| formula | space group | system | functional | remark | result |
|---|---|---|---|---|---|
| RbAuF6 | R-3 | +1% biaxial strain in the (0001) plane | hybrid DFT (HSE06) | doubtful: two programs disagree under PBEsol | mean nearest-neighbor separation 2.050 Å |
| ilmenite cadmium metastannate | - | uniaxial [11̄00] strain of +2.4%, laterally clamped | hybrid DFT (HSE06) | - | mean nearest-neighbor separation 2.094 Å; minimum first-shell distance around Cd 2.233 Å; distance from Cd to its farthest first-shell neighbor 2.535 Å |
| copper tin telluride CuSn₂Te₃ | No. 71 | cell parameters taken from AgSn₂Te₃ | DFT (r2SCAN) | - | mean nearest-neighbor separation 3.000 Å; ⟨d⟩ from the Cu site to its 6 NNs 2.968 Å |
| cobalt mononitride (CoN) | No. 216 | +2% (110) biaxial strain, out-of-plane dimension fixed | DFT (r2SCAN) | - | mean nearest-neighbor separation 1.845 Å; minimum first-shell distance around N 1.845 Å; distance from N to its farthest first-shell neighbor 1.858 Å |
| ruthenium silver fluoride RuAgF₆ | No. 148 | uniaxial [0001] strain of +2.4%, laterally clamped | hybrid DFT (HSE06) | - | mean nearest-neighbor separation 1.939 Å; minimum first-shell distance around F 1.863 Å; distance from F to its farthest first-shell neighbor 1.863 Å |
| dimolybdenum trisulfide (Mo₂S₃) | No. 11 | uniaxial [010] strain of +1.5%, laterally clamped | DFT (r2SCAN) | - | mean nearest-neighbor separation 2.385 Å; minimum first-shell distance around S 2.322 Å; distance from S to its farthest first-shell neighbor 2.699 Å |
| At₆Cs₂Te | No. 87 | cell parameters taken from Rb₂TeAt₆ | hybrid DFT (HSE06) | - | mean nearest-neighbor separation 3.262 Å; ⟨d⟩ from the Cs site to its 8 NNs 4.115 Å |
| neptunium silicide NpSi | No. 11 | +4.5% (100) biaxial strain, out-of-plane dimension fixed | DFT (PBEsol) | doubtful: this method may have relaxed the cell to another structure than the given one | mean nearest-neighbor separation 2.693 Å; minimum first-shell distance around Np 2.905 Å; distance from Np to its farthest first-shell neighbor 3.110 Å |
| Ti-Ni-Zn-Al compound Ti₂Ni₄ZnAl | No. 164 | cell parameters taken from Hf₂Ni₄ZnAl | DFT (r2SCAN) | - | mean nearest-neighbor separation 2.495 Å; ⟨d⟩ from the Ti site to its 8 NNs 2.674 Å |
| MAX-phase CGaMo₂ | - | uniaxial [0001] strain of -2.4%, laterally clamped | DFT (r2SCAN) | - | mean nearest-neighbor separation 2.256 Å; minimum first-shell distance around Ga 2.702 Å; distance from Ga to its farthest first-shell neighbor 3.063 Å |
| BaCr2O4 | I41/amd | on the lattice of BaMo2O4 | DFT (r2SCAN) | - | mean nearest-neighbor separation 2.111 Å; ⟨d⟩ from the Cr site to its 6 NNs 2.133 Å |
| palladium platinum boride PdPtB | No. 10 | +2.25% (001) biaxial strain, out-of-plane dimension fixed | DFT (r2SCAN) | - | mean nearest-neighbor separation 2.146 Å; minimum first-shell distance around B 2.131 Å; distance from B to its farthest first-shell neighbor 2.222 Å |